Task: estimate the DFT (LDA) result for polar orthorhombic (Pca21) HfO2 with Y on 3.12% of the cation sites and Ta on 3.12% of the cation sites (stress-free, one quasi-random Hf30YTaO64 cell, single domain, axis 1 the long one and 3 along the polarization as counted from fluorite) (remark: not checked against measurements).
Answer: piezoelectric modulus d33 -2.6 pm/V, piezoelectric modulus d31 -1.6 pm/V, piezoelectric modulus d32 -1.8 pm/V, piezoelectric modulus d15 -1.6 pm/V, piezoelectric modulus d24 7.6 pm/V and thin-film piezoelectric coefficient d33,f along c, substrate-clamped -3.75 pm/V

Task: estimate the PBEsol on rescaled r2SCAN geometries result for the hydrogen interstitial in Ta2AlC (No. 194) (most stable site, H taken from H2 gas) (remark: not checked against measurements).
Answer: energy of solution ΔE_sol (ZPE not included) 0.18 eV and ΔE_sol (with r2SCAN ZPE correction) 0.22 eV

Q: What does LAK + defect scattering theory give for the sulfur interstitial in ruthenium monoaluminide (RuAl) (No. 221) (remark: not checked against measurements)?
A: The specific residual resistivity (dilute limit) is 4.95 μΩ cm per at.%.

Task: estimate the rev-vdW-DF2 result for HF on C-precovered Mo(110) (11.6 C/nm²) (1.12 nm² cell) (remark: the surface itself rearranges; the layer rearranges into a lower form than its reference; an adsorbed state may be short-lived; the search may have missed a lower arrangement of the layer; may include a further rebuilding of the surface).
Answer: smallest bond length between F of the adsorbate and Mo of the surface 2.36 angstrom and d_F–H of the adsorbed species 0.99 angstrom

Q: What does r2SCAN+rVV10 give for the 180° domain wall on (11-20) in wurtzite Al0.833Lu0.167N (the armchair inversion boundary, one random arrangement of 240 sites)?
A: The average bond length of Al in the domain interior is 1.908 angstrom, the average bond length of Lu in the domain interior is 2.148 angstrom, the mean Al bond length at the domain wall is 1.902 angstrom and the mean Lu bond length at the domain wall is 2.148 angstrom.

Q: What does transition-state theory with Eckart tunneling on PW6B95-D3(BJ)//ωB97X-D3(BJ) give for the vapor-phase conversion of Pt(CH3)2(CO)2 and AlCl3 into Pt(CH3)Cl(CO)2 and Al(CH3)Cl2 by exchange of ligands (remark: not checked against measurements; overstated, as the saddle lies below the reactants)?
A: The log10 of the bimolecular rate constant in cm³/(molecule·s) at 100 °C (high-pressure limit) is -16.4, the log10 of the bimolecular rate constant in cm³/(molecule·s) at 200 °C (high-pressure limit) is -16.2, the log10 of the bimolecular rate constant in cm³/(molecule·s) at 300 °C (high-pressure limit) is -16.1 and the log10 of the bimolecular rate constant in cm³/(molecule·s) at 400 °C (high-pressure limit) is -15.9.

Task: estimate the r2SCAN ΔSCF on r2SCAN+rVV10 geometries result for an F atom (bonded to Mo; accepting an H bond from O; one of 4 alike) of intact adsorbed MoF6 on a-InGaZnO4 (6.9 OH/nm²) (coverage 0.86 per nm²) (remark: not checked against measurements; one small patch, and a learned potential made the glass; the surface is metastable, as it has a lower form; at best metastable, as a reacted form is lower; a bond of the surface opens).
Answer: F 1s CLS vs. Mo-bonded F in gas-phase MoF6 -3.63 eV, initial-state part of BE(F 1s) − BE(1s of Mo-bonded F in MoF6 gas) -2.50 eV and electronic relaxation part of the fluorine 1s XPS shift, referenced to F attached to Mo in MoF6 vapour -1.13 eV

Q: What does PBEsol ΔSCF on r2SCAN+rVV10 geometries give for a C atom (in C6H18HfN3; bonded to 3 H and N; one of 6 alike) of the adsorbed product of the step Hf(NMe2)4 → Hf(NMe2)3* + NMe2* on bare Ge(100), with buckled dimers (p(2×2)) (coverage 0.78 per nm²) (remark: not checked against measurements; the product may have lower forms)?
A: The C 1s binding energy shift relative to C bonded to 3 H and one N in gas-phase TDMAH is -0.47 eV.

Task: estimate the rev-vdW-DF2 on r2SCAN+rVV10 geometries result for one Sb atom on suspended single-layer 1H-WS2 with two adjacent S2 double vacancies, each an empty column (remark: not checked against measurements).
Answer: barrier to cross the sheet from its landing position 3.92 eV

Q: What does HSE06 (partly with r2SCAN force constants) + T-matrix and Boltzmann transport give for Bi on Si's site in 4H-SiC (P63mc) (4H polytype, hexagonal (h) Si site, charge +1, no free-carrier scattering, averaged over directions) (remark: the same calculation in r2SCAN missed its lab check on dopants that give free carriers; the defect's scattering is probably a little low; rough, as it's largely extrapolated to long waves; from a small supercell, whose images affect the defect strongly)?
A: The phonon thermal conductivity at 300 K and a defect density of 1 × 10²¹ cm⁻³ is 38.2 W/mK.

Task: estimate the r2SCAN+rVV10 result for anatase-structured GeO2 (stress-free, space group I41/amd) (remark: not checked against measurements).
Answer: normalized projection of the VBM onto O atoms 0.98, fraction of Ge character at the bottom of the conduction band 0.61 and fraction of O character at the bottom of the conduction band 0.39

Task: estimate the transition-state theory on HSE06-D3(BJ)//r2SCAN+rVV10 result for the etch step (*O)3Si(NH2) + HCl(g) → (*O)2SiCl(NH2) + *OH (HCl breaking the Si-O back bond) on α-cristobalite SiO2(101) with 4.9 single silanols per nm² (1.63 nm² cell) (remark: r2SCAN+rVV10 missed its lab check on barriers).
Answer: log base 10 of the number of barrier crossings per second per open site from the gas at 25 °C and 1 Torr -18.5, log base 10 of the number of barrier crossings per second per open site from the gas at 250 °C and 1 Torr -9.7, log base 10 of the number of barrier crossings per second per open site from the gas at 600 °C and 1 Torr -5.0, log10 of the forward rate constant (s⁻¹) at 25 °C, starting from the adsorbed reactant -15.3, log10 of the forward rate constant (s⁻¹) at 250 °C, starting from the adsorbed reactant -3.9 and log10 of the forward rate constant (s⁻¹) at 600 °C, starting from the adsorbed reactant 2.2

Q: What does PBE0-D3(BJ)//ωB97X-D3(BJ) give for ion-pair production in the gas phase (e + AlOCl2 → AlOCl⁺ + Cl⁻ + e) (remark: not checked against measurements)?
A: The thermochemical onset at 0 K is 9.66 eV.

Task: estimate the r2SCAN+rVV10 result for a near-interface Ge dangling bond with two O and one Ge back-bonds at GeO2 on Ge(001) (model 2) (1.1 Å into the amorphous GeO2 from interface 1, total charge 0, reaction: Ge• + H2 → Ge-H + H) (remark: one path at one site in one model; the products have a lower arrangement; not checked against measurements).
Answer: EFS − E(DB⁰) − E(H2, gas) 1.23 eV

Q: What does r2SCAN with a full core hole give for an O atom (of a hydroxyl; neighbours In at 2.17 Å (which has 5 O), In at 2.24 Å (6 O), In at 2.33 Å (6 O); H at 0.977 Å; 0.98 Å from the defect) at interstitial H (charge +1; as a hydroxyl; nearest metals In at 2.5 Å, In at 2.6 Å, In at 2.8 Å, Ga at 3.1 Å and In at 3.1 Å) in a-In–Ga–Zn–O with cation ratio In:Ga:Zn = 4:1:1 (1 eV broadening, energy scale calibrated to ZnO's measured peak) (remark: not checked against measurements; a learned potential made the glass)?
A: The maximum cross-section σ_max of the 1st of 2 O K-edge absorption peaks is 1.38 Mb and the O K-edge XAS peak cross-section (peak 2 of 2) is 0.99 Mb.

Q: What does LDA on r2SCAN geometries give for the γ-line for a rigid shift of 1/2[1-10] on the (111) plane of indium(III) phosphide (InP) (No. 216) (in the shuffle set, with 2×10²⁰ free electrons per cm³) (remark: not checked against measurements)?
A: The unstable stacking-fault energy, relaxed only along the normal is 893 mJ/m².

Q: What does PBE0-D3(BJ)/SMD//B3LYP-D4 give for Ge–Si bond oxidation by H2O2 in aqueous solution for the Ge(OSiH3)3-SiH3 cluster model of SiGe beneath its native oxide (3 further explicit waters, etchant at 1 mol/L, multistep oxidation) (remark: this method missed its lab check)?
A: The Gibbs free energy of the reactant complex relative to the separated reactants at 25 °C is 27.7 kJ/mol, the Gibbs free energy change from the isolated reactants to the first intermediate, in which the bond remains intact, at 25 °C is 60.7 kJ/mol, the G_rel(TS2) at 25 °C (Ge–Si bond rupture, isolated reactants = 0) is 74.4 kJ/mol, the ΔG(INT2) vs. separated reactants (bond broken, site left vacant, 25 °C) is 13.4 kJ/mol, the Gibbs energy of the third transition state relative to the separated reactants (Ge-O forms, O-O breaks and H transfer, 25 °C) is 52.8 kJ/mol and the G(product complex) − G(separated reactants) at 25 °C is -394.2 kJ/mol.

Q: What does scalar-relativistic PBE0 give for the Mn + Sn system (two neutral atoms in free space) (lowest electronic state found, head-on collision, by centre-of-mass energy) (remark: not checked against measurements)?
A: The minimum interatomic separation R_min in a collision at 1 eV is 2.000 angstrom, the minimum interatomic separation R_min in a collision at 3 eV is 1.875 angstrom, the minimum interatomic separation R_min in a collision at 10 eV is 1.653 angstrom, the minimum interatomic separation R_min in a collision at 30 eV is 1.402 angstrom, the minimum interatomic separation R_min in a collision at 100 eV is 1.113 angstrom and the minimum interatomic separation R_min in a collision at 300 eV is 0.850 angstrom.

Task: estimate the DFT (r2SCAN) result for an O atom (bonded to 1 In and 2 Ga; 2.43 Å from the defect) at interstitial H (charge -1; as a hydroxyl; nearest metals Ga at 2.3 Å, Ga at 2.5 Å, In at 2.7 Å, Ga at 2.9 Å and In at 3.1 Å) in amorphous In-Ga-O with In:Ga = 1:2 (remark: such values missed their lab check; a learned potential made the glass; metals trap two of the electrons, and in HSE06 such forms are almost never as stable as charge +1).
Answer: ¹⁷O C_Q 4.74 MHz and quadrupolar asymmetry 0.41

Task: estimate the PBEsol ΔSCF on r2SCAN+rVV10 geometries result for a surface Hf atom (bonded to 6 O, and to Br of the adsorbate; 1.9 Å below the adsorbate-free surface's top heavy atom) beside the adsorbed product of the step O-HfBr3* + H2O → O-HfBr2(OH)* + HBr (earlier: HfBr4 binds at O-H and loses Br as HBr) on hydroxylated (-111) surface of monoclinic HfO2 with 2.3 terminal and 2.3 bridging OH groups per nm² (coverage 0.76 per nm²) (remark: its lab check passed, but had no case like this; the product may have lower forms; less sure for a transition metal in a compound).
Answer: ΔEB(Hf 4f7/2) relative to the substrate line 0.13 eV

Task: estimate the transition-state theory on rev-vdW-DF2//r2SCAN+rVV10 result for the reaction MoCl5 → MoCl5* (between the inhibitors) at a full inhibitor layer of butanethiol (bound by BuSH → C4H9S* + ½ H2; 6.1 per nm²), less one molecule per cell, on bare Cu(111) surface (1.48 nm² cell, gas at 10 Pa) (remark: not checked against measurements; each molecule is taken to wait as the bound ion; from a constrained structure, not a true saddle; the adsorbed precursor is ionized, so this holds only at about one per cell; the product can fall back, so it assumes a further step that takes 1 s; the top may be a constrained point on the way into the layer; with estimated vibrations).
Answer: log10 of the net turnover frequency in s⁻¹ at 250 °C, neglecting competing reactions -4.8, log10 of the net turnover frequency in s⁻¹ at 400 °C, neglecting competing reactions -6.7 and log10 of the net turnover frequency in s⁻¹ at 550 °C, neglecting competing reactions -7.9

Task: estimate the rev-vdW-DF2//r2SCAN+rVV10 result for the etch step *WO2 + *F → WO2F(g) (the W is an adatom, and takes F from the terrace) on W(110) with 0.9 F per nm² on its terrace (1.13 nm² cell) (remark: not checked against measurements; the open-shell product is less sure).
Answer: E_rxn to the isolated products 5.03 eV and E_des(product) 5.18 eV

Task: estimate the transition-state theory on rev-vdW-DF2//r2SCAN+rVV10 result for the reaction O-H* + MoCl5 → O-MoCl4* + HCl at a full inhibitor layer of 3-hexyne (bound by hexyne + H* → C6H11*; 2.7 per nm²), less one molecule per cell, on amorphous TiO2 with 4.1 OH per nm² (1.46 nm² cell, gas at 10 Pa) (remark: not checked against measurements; an unconfirmed saddle; its electronic state is in doubt; one patch of a glass that a learned potential made; the separated products may be too high; with estimated vibrations).
Answer: log10 of the net turnover frequency in s⁻¹ at 250 °C, neglecting competing reactions 1.0, log10 of the net turnover frequency in s⁻¹ at 400 °C, neglecting competing reactions 0.7 and log10 of the net turnover frequency in s⁻¹ at 550 °C, neglecting competing reactions 0.6

Q: What does DFT (r2SCAN) give for V_O near the interface of SiO2 and Si3N4, with SiO2 on top (0.2 Å into the amorphous Si3N4 from interface 1, at a site bonded to 2 Si, Fermi level at the VBM of amorphous Si3N4, against O2 molecules) (remark: one site in one model; the defect moves or rebonds away from this site; not checked against measurements)?
A: The formation energy of the +1 charge state is 6.64 eV.